DFT results

When In3Mg2Ba in Cmcm is calculated with r²SCAN, the zz component of the Ba electric-field-gradient tensor in its principal axis system is -4.37 ×10²¹ V/m², the η of the EFG at Ba is 0.11, the Ba quadrupolar coupling magnitude is 24.9 MHz, the max. NQR freq. (Ba) is 12.5 MHz, the zz component of the Mg electric-field-gradient tensor in its principal axis system is 0.46 ×10²¹ V/m² and the η of the EFG at Mg is 0.53.
When UIClF in R3m is calculated with r²SCAN+rVV10, the zz component of the I electric-field-gradient tensor in its principal axis system is 6.50 ×10²¹ V/m², the η of the EFG at I is 0.03, the I quadrupolar coupling magnitude is 108 MHz, the max. NQR freq. (I) is 32.4 MHz, the zz component of the Cl electric-field-gradient tensor in its principal axis system is -0.126 ×10²¹ V/m² and the η of the EFG at Cl is 0.28.
When Ba5OSe4 in I4 is calculated with r²SCAN+rVV10, the zz component of the O electric-field-gradient tensor in its principal axis system is -1.11 ×10²¹ V/m², the η of the EFG at O is 0.00, the O quadrupolar coupling magnitude is 0.688 MHz, the max. NQR freq. (O) is 0.206 MHz, the zz component of the Se electric-field-gradient tensor in its principal axis system is -2.77 ×10²¹ V/m² and the η of the EFG at Se is 0.22.
We ran r²SCAN+rVV10 on C11H12ClN3O in P-1 and found that its zz component of the O electric-field-gradient tensor in its principal axis system is -13.9 ×10²¹ V/m², its η of the EFG at O is 0.83, its O quadrupolar coupling magnitude is 8.61 MHz, its max. NQR freq. (O) is 2.34 MHz, its zz component of the Cl electric-field-gradient tensor in its principal axis system is -2.11 ×10²¹ V/m² and its η of the EFG at Cl is 0.82.